First-principles data

At the DFT (LDA) level, Ca2Zn2SiGe [P-6m2, hexagonal] shows a volume of 19.7 Å³ per atom.
At the DFT (LDA) level, Sr2NiCu [R3m, rhombohedral] shows a density of electronic states g(E) within roughly 0.2 eV on either side of the Fermi level of 0.742 states/eV per atom.
At the DFT (r2SCAN) level, ScRhCuAl [F-43m, cubic] shows an electrical resistivity at 300 K of 18.7 μΩ·cm.
At the hybrid DFT (HSE06) level, monoclinic Ga2S3 [Cc] (at 2 GPa) shows a calculated min. direct gap of 3.054 eV. As measured, Ga2S3 (Cc) at ambient pressure has a band gap of 3.2 eV.
According to LDA (VWN), Ti2Ge [P4/nmm, tetragonal] has a density of electronic states g(E) within roughly 0.2 eV on either side of the Fermi level of 0.917 states/eV per atom.
According to hybrid DFT (HSE06), Ta6C5 [C2/m] (+2% biaxial strain in the (001) plane) has a calculated bandgap energy of 0.00 eV.
According to DFT-PBEsol, SnHfS2Se2 [C2, monoclinic] has a mean Hf-site bond distance (CN = 4) of 2.555 Å.
At the DFT (r2SCAN) level, BaGe2O5 [P-1] shows a calculated bandgap energy of 2.97 eV.